Simulation summary

[optB88-vdW//rev-vdW-DF2] CH3CH2I* decomposition to C2H5* + I* over Ru(0001) in the presence of coadsorbed ethylcyclopentadienyl (EtCp) at 1.9 nm⁻², simulation cell of 1.59 nm² in the surface plane (remark: the same calculation in rev-vdW-DF2 missed its lab check on clean surfaces' barriers; the clean surface's cell may differ in width; further bonds break past the saddle): change in apparent activation energy relative to the clean surface, both measured from the gas phase = 0.16 eV
[r2SCAN+rVV10//rev-vdW-DF2] H2O2* dissociation to OOH* + H* on CO/Rh(111) with 9.9 CO species/nm², simulation cell of 1.01 nm² in the surface plane (remark: the same calculation in rev-vdW-DF2 missed its lab check on clean surfaces' barriers; the slab's lower magnetic state isn't used; the clean surface's value is doubtful): change in apparent activation energy relative to the clean surface, both measured from the gas phase = 0.44 eV